Simulation summary

Q: What does r²SCAN give for an O atom (bonded to 1 In, 1 Ga and 2 Zn; to 1 In and 3 Zn without the defect; 3.68 Å from the defect) at an O vacancy holding one H (charge -1; as H on metal; the missing O was bonded to 1 Ga and 2 Zn; nearest metals Ga at 1.6 Å, Zn at 2.4 Å, Zn at 2.8 Å, Zn at 3.3 Å and Ga at 3.3 Å) in a-InGaZnO₄ (low density, 5.53 g/cc) (remark: not checked against measurements; a learned potential made the glass; metals trap two of the electrons, and in HSE06 such forms are almost never as stable as charge +1; without the cell's charged background, about 0.2 eV higher per unit of positive charge; with the core hole its sign may differ)?
A: The initial-state O 1s binding-energy shift (relative to its element's mean in the defect-free film) is -0.09 eV and the initial-state O 1s binding-energy shift (relative to the same atom without the defect) is -0.86 eV.